Sm3AuSnS7 (space group P63)
functional: r2SCAN
ε(0): 16.4

ZrCo3B2 (space group P6/mmm)
functional: r2SCAN
mass per unit volume: 7.90 g/cm3
cohesive energy per atom: 5.82 eV per atom
Fermi-level density of states: 0.43 per eV per atom

Hf3TiO8 (space group I-42m)
functional: r2SCAN
magnetic moment: 0.00 μB/atom

NIBr (space group C2/m)
functional: r2SCAN+rVV10
magnetic moment: 0.00 μB/atom

HgZn3Te4 (space group I-42m), temperature: 300, bands: hse06, carriers: electrons, doping: 19
functional: perturbation theory (r2SCAN)
electronic dielectric constant supplied to AMSET: 8.9

K2Mo3S3 (space group P-6m2)
functional: r2SCAN+rVV10
cell volume per atom: 21.9 Å3/atom

NaSnN (space group P6_3mc)
functional: r2SCAN
electron density-of-states effective mass: 0.22 m_e
lightest principal electron mass: 0.22 m_e
heaviest principal electron mass: 0.24 m_e
energy of the next band above the CBM at the same k-point, relative to the CBM: 1.47 eV
hole DOS mass: 6.90 m_e
smallest principal effective mass of holes: 0.53 m_e

LiSCN (space group Pnma)
functional: r2SCAN+rVV10
magnetic moment: 0.00 μB/atom